Computed values

Crystal  Space group  Functional  Lattice thermal conductivity along a at 300 K by the Boltzmann equation in r2SCAN [W/(m K)]  Lattice thermal conductivity along b at 300 K by the Boltzmann equation in r2SCAN [W/(m K)]  Lattice thermal conductivity along c at 300 K by the Boltzmann equation in r2SCAN [W/(m K)]  Free path beyond which half of the heat is carried at 300 K by the Boltzmann equation in r2SCAN [nm]  Mean lattice thermal conductivity with one isotope of each element at 300 K by the Boltzmann equation in r2SCAN [W/(m K)]  Share of the heat-carrying phonons' scattering that is by four-phonon collisions at 300 K by the Boltzmann equation in r2SCAN [%]
Ge2SeS  Pmc21  r2SCAN+rVV10  9.52  3.39  1.59  28.0  5.06  10.0
LaSiTe3  P21/c  r²SCAN  0.80  0.99  0.82  20.9  0.85  7.7
PbSb2O6-type CaO6Sb2  P-31m  r2SCAN+rVV10  17.35  17.35  6.67  46.2  13.95  3.8
strontium niobium oxide (SrNb2O4)  Pbcm  r²SCAN  28.96  8.79  25.36  35.0  21.36  2.7